{"formula": "boron-doped amorphous silica (4 B per 15 Si, Si30B8O72 supercell)", "case": "one Ar atom, lowest-energy interstitial site of one cell, centre 3.22 Å from the nearest pristine host atom, shortest contact with the host Ar···O 3.27 Å", "xc": "r²SCAN+rVV10", "remark": "not checked against measurements; the glass is a bond-switching model", "solution energy (relative to the free gas, negative if bound) [eV]": -0.28, "solution-energy zero-point correction ΔE_ZPE [eV]": 0.01}
{"formula": "organosilicate glass (SiCOH) with one methyl group to each Si (modelled as Si22C22O33H66)", "case": "one H2 molecule, at one cell's lowest site, centred 2.39 Å from the nearest atom of the undisturbed glass, closest contact H to H 2.47 Å", "xc": "rev-vdW-DF2 on r²SCAN+rVV10 geometries", "remark": "not checked against measurements; the glass is a bond-switching model", "solution energy (relative to the free gas, negative if bound) [eV]": -0.13}
{"formula": "Au (gold)", "sg": "Fm-3m, No. 225", "case": "bound vacancy–oxygen pair, oxygen uptake from H2O with H2 evolution, at a site bordered by 3 Au, counting the cost of creating the vacancy", "xc": "RPBE on rescaled r²SCAN geometries", "remark": "not checked against measurements", "energy of solution ΔE_sol (ZPE not included) [eV]": 3.78, "dissolution energy with r2SCAN zero-point correction [eV]": 3.54}
{"formula": "Zn atom inserted into amorphous LaAlO3", "case": "defect charge 0, energetically preferred site of each cell, arithmetic mean over cells", "xc": "PBEsol on r²SCAN geometries", "remark": "not checked against measurements; a learned potential made the glass", "solution energy relative to bulk Zn [eV]": 1.59, "solution energy relative to a free Zn atom [eV]": 0.01}
{"formula": "B- and P-doped silica glass with B:P:Si = 3:2:14 (simulated as Si28B6P4O75)", "case": "one H2O molecule, lowest-energy interstitial site of one cell, centre 1.93 Å from the nearest pristine host atom, shortest contact with the host H···O 1.36 Å", "xc": "r²SCAN+rVV10", "remark": "not checked against measurements; the glass is a bond-switching model", "solution energy (relative to the free gas, negative if bound) [eV]": -0.69, "solution-energy zero-point correction ΔE_ZPE [eV]": 0.13}
{"formula": "amorphous silicon oxycarbide with 9% C and no H (modelled as Si42C10O64)", "case": "one N2 molecule, at one cell's lowest site, centred 3.45 Å from the nearest atom of the undisturbed glass, closest contact N to O 3.27 Å", "xc": "rev-vdW-DF2 on r²SCAN+rVV10 geometries", "remark": "not checked against measurements; the glass is a bond-switching model; for the intact gas, which may also react with the glass", "solution energy (relative to the free gas, negative if bound) [eV]": -0.32}
{"formula": "Ir (iridium)", "sg": "Fm-3m, No. 225", "case": "B interstitial defect, ground-state site, B–Ir coordination number 6, boron uptake from B2H6 with H2 evolution", "xc": "RPBE on rescaled r²SCAN geometries", "remark": "the same calculation in r2SCAN missed its lab check on heats of solution", "energy of solution ΔE_sol (ZPE not included) [eV]": 0.93, "dissolution energy with r2SCAN zero-point correction [eV]": 0.63}
{"formula": "TaN (tantalum nitride)", "sg": "P-6m2, No. 187", "case": "Cu replacing N", "xc": "DFT-r2SCAN", "remark": "not checked against measurements; may not be converged with the cell's size", "heat of solution of copper (references: bulk Cu, N2) [eV]": 9.05}